DFT results

We ran HSE06 on a copper-for-indium substitution (Cu(In)) in InAl3P4 (P-43m) (chemically ordered alloy) and found that its shortest Cu–P separation, defect charge +1 is 2.35 Å, its off-center displacement of Cu (charge state +1) is 0.01 Å, its shortest Cu–P separation, defect charge 0 is 2.31 Å, its off-center displacement of Cu (charge state 0) is 0.08 Å, its shortest Cu–P separation, defect charge -1 is 2.33 Å and its off-center displacement of Cu (charge state -1) is 0.01 Å.